compound & system & functional & remark & Gibbs energy of reaction at 700 K and 1 bar [kJ/mol] \\
\hline
gas-phase reaction BH3(py) → BH3 + pyridine & py: pyridine & ωB97M-V//PBE0-D3(BJ) & this method missed its lab check & 33 \\
gas-phase reaction [In(OMe)]2 → 2 In(OMe) & - & ωB97M-V//PBE0-D3(BJ) & not checked against measurements & 35 \\